elementary step CH$_{3}$O* + * → CH$_{3}$* + O* on Mo(321) by rev-vdW-DF2 -> carbon-oxygen distance in the activated complex (bond being broken) 1.98 Å, ν$_{imag}$ of the transition state (magnitude, slab frozen) 578 cm⁻¹, q$_{ads}$(TS), net Bader charge -0.82 e, ZPE correction to the forward barrier -0.13 eV
CO_ads → C$_{ads}$ + O_ads on Ir(111) (C precoverage = 3.9 nm⁻²), supercell area of 1.03 nm² by rev-vdW-DF2 (remark: the barrier may be too high, as the path starts above the reactants' lowest state; the search may have missed a lower arrangement of the layer) -> carbon-oxygen distance in the activated complex (bond being broken) 1.88 Å, ν$_{imag}$ of the transition state (magnitude, slab frozen) 421 cm⁻¹, q$_{ads}$(TS), net Bader charge -0.88 e, ZPE correction to the forward barrier -0.09 eV